First-principles data

According to r2SCAN+rVV10, C₁₄H₁₀F₂N₂ (space group P2₁/c) has a DOS effective mass md* of the conduction band of 7.9 m₀, a 300 K effective density of conduction-band states NC of 5.6e+20 cm^-3, an E_CB2 − E_CB1 of 0.00 eV, an effective hole mass of 3.8 m₀, a hole density-of-states effective mass of 3.7 m₀ and an effective valence band density of states (300 K) of 1.8e+20 cm^-3.

According to r2SCAN meta-GGA, Ni3Zn2Ga2 (space group R-3m) has a PDOS(EF) of nickel 3d orbitals per eV per atom of Ni of 0.32, a PDOS(EF) of zinc 3d orbitals per eV per atom of Zn of 0.010, a PDOS(EF) of gallium 4s orbitals per eV per atom of Ga of 0.034 and a PDOS(EF) of gallium 4p orbitals per eV per atom of Ga of 0.26.

According to r2SCAN meta-GGA, Sr2ZnGa (space group P4/mmm) has a n(Zn 3d) per atom summed over filled states of 10, a zinc 3d band centre (filled states only, Fermi level at zero) of -7.18 eV, a n(Ga 4s) per atom summed over filled states of 1.7, a gallium 4s band centre (filled states only, Fermi level at zero) of -5.64 eV, a n(Ga 4p) per atom summed over filled states of 2.8 and a gallium 4p band centre (filled states only, Fermi level at zero) of -1.04 eV.

At the r2SCAN meta-GGA level, AgZn3Ga12 (space group C2/m) shows an Im ε_inter at ħω = 3 eV of 7.7 and an Im ε_inter at ħω = 5 eV of 1.8.

According to r2SCAN meta-GGA, KYBeF6 (space group P21/m) has a 44 component of the elastic stiffness tensor in Voigt notation of 45.2 GPa, a 55 component of the elastic stiffness tensor in Voigt notation of 32.1 GPa, a 66 component of the elastic stiffness tensor in Voigt notation of 18.0 GPa, a 15 component of the elastic stiffness tensor in Voigt notation of -4.6 GPa, a 25 component of the elastic stiffness tensor in Voigt notation of 8.6 GPa and a 35 component of the elastic stiffness tensor in Voigt notation of 10.2 GPa.

At the r2SCAN meta-GGA level, SrAg₃Ti₄O₁₂ (space group Im3̄) shows an average electron effective mass of 1.60 m₀.

According to r2SCAN meta-GGA, MgIr2Sn (space group Fm-3m) has a lightness in the CIE L*a*b* color space of 74, a CIELAB red-green coordinate a* of -1, a b* (CIELAB color) of -2 and a C* of 2.

At the r2SCAN meta-GGA level, NaTa(BO3)2 (space group R-3) shows an effective mass of conduction electrons within the a–b plane of 1.0 m₀ and an electron effective mass along c of 4.6 m₀.

According to r2SCAN meta-GGA, ScTi₃Ru₄ (space group Pmmm) has an EFG Vzz (Sc) of -0.79 ×10²¹ V/m², an electric field gradient asymmetry η at the scandium nucleus of 0.99, an absolute value of eQV_zz/h at the scandium nucleus of 4.22 MHz and a frequency of the uppermost Sc NQR line of 0.809 MHz.

According to HSE06 hybrid DFT, LaPuNIBr₂ (space group C2/m) has a calculated smallest direct gap of 2.42 eV.

At the r2SCAN meta-GGA level, Hf₄GeP₇ (space group Pm) shows a Fermi-level density of states of 0.15 per eV per atom.

At the r2SCAN meta-GGA level, BaSn2F6 (space group C2/c) shows a 46 component of the elastic stiffness tensor in Voigt notation of 3.1 GPa.

At the r2SCAN meta-GGA level, RbOs₂O₆ (space group Fd3̄m) shows a LSPR quality factor −ε′/ε″ (λ = 633 nm) of 0.86, a solar absorptance of an opaque sample of 54 %, a luminous transmittance of a 10 nm thick film of 74 % and an average interband ε₂ between 800 and 2500 nm of 22.

According to r2SCAN+rVV10, La₆Sn₂AsSe₃ (space group C2/m) has an EFG Vzz (As) of 1.92 ×10²¹ V/m², an electric field gradient asymmetry η at the arsenic nucleus of 0.60, an absolute value of eQV_zz/h at the arsenic nucleus of 14.4 MHz and a frequency of the uppermost As NQR line of 7.64 MHz.

According to r2SCAN meta-GGA, Mg2Ta2O7 (space group P-1) has an average electron effective mass of 1.80 m₀.

At the r2SCAN+rVV10 level, RbCuPaTe₃ (space group Cmcm) shows an average electron effective mass of 6.60 m₀.